Task: estimate the r²SCAN result for Rh2AlSi2 [P-3m1].
Answer: enthalpy of formation -0.72 eV/atom

Task: estimate the HSE06 result for CdTiS3 [I-42d].
Answer: computed smallest valence-to-conduction band separation at the same k-point 2.82 eV

Q: What does HSE06 with spin-orbit coupling give for InOI [Pca21]?
A: The computed E_g is 1.52 eV.

Task: estimate the r²SCAN result for Sr3InN (strontium indium nitride) [Pm-3m, No. 221].
Answer: ρ 4.41 g/cm³, E_compound − E_competing phases 63 meV/atom, crystal binding energy relative to isolated atoms 3.11 eV/atom and density of states at the Fermi energy 0.95 per eV per atom

Q: What does r²SCAN give for SrLa4Ti4O15 (strontium lanthanum titanium oxide) [P3c1, No. 158]?
A: The net magnetic moment μ is 0.00 μB per atom.

Q: What does r²SCAN give for KNO2 [Cm, No. 8]?
A: The ρ is 1.95 g/cm³, the E_compound − E_competing phases is 16 meV/atom and the crystal binding energy relative to isolated atoms is 3.81 eV/atom.
Experiment gives it a density of 1.915 g/cm³ (monoclinic).

Q: What does r²SCAN with independent particles and HSE06's gap, where absorption reaches 1 per μm give for Li2Mg2S3 (lithium magnesium sulfide) [R-3m, No. 166] (gap: HSE06, wavelength: 589, thickness: 500) (remark: by direct transitions alone, 0.27 eV above the indirect gap)?
A: The E(α = 1 μm⁻¹) is 4.81 eV.

Task: estimate the r²SCAN result for TiGeO4 [P2_12_12, No. 18].
Answer: computed E_g 2.57 eV

Task: estimate the r²SCAN, of the electrons alone, at long wavelengths result for CdSi(BO3)2 [R-3].
Answer: refr. index 1.804 and birefringence 0.085

Q: What does HSE06 give for Tl3BO3 [P6_3/m, No. 176]?
A: The computed smallest valence-to-conduction band separation at the same k-point is 2.21 eV.

Task: estimate the r²SCAN+rVV10 result for LaPtAl4Ge2 (lanthanum platinum aluminum germanide) [R-3m, No. 166].
Answer: enthalpy of formation -0.76 eV/atom

Task: estimate the r²SCAN result for LuYCu2S4 (lutetium yttrium copper sulfide) [P3m1, No. 156].
Answer: enthalpy of formation -1.58 eV/atom

Q: What does r²SCAN give for BaAg2O4 (barium silver oxide) [I4_1/a, No. 88]?
A: The enthalpy of formation is -1.07 eV/atom.

Task: estimate the r²SCAN+rVV10 result for K2MnSbCl [P4/nmm, No. 129].
Answer: volume 30.3 Å³/atom

Task: estimate the r²SCAN result for PtThTe [I4/mmm].
Answer: net magnetic moment μ 0.00 μB per atom

Q: What does r²SCAN+rVV10 give for cristobalite-type PON [I2_12_12_1, No. 24]?
A: The net magnetic moment μ is 0.00 μB per atom.